We ran PBEsol on rescaled r2SCAN geometries on the point defect Cl_i in cubic TiN (titanium(III) nitride) [Fm-3m] (alternative low-energy site, Cl kicks out a host N atom and occupies its site, coordinated by 6 Ti and 10 N, 0.13 Å from the nearest ideal N position, with host N displaced off-lattice) (remark: not checked against measurements; the small cell strains the interstitial, raising its energy) and found that its energy relative to the most stable r2SCAN site (Cl with 6 Ti and 6 N neighbors, host N displaced off the lattice sites) excluding zero-point energy is 0.15 eV.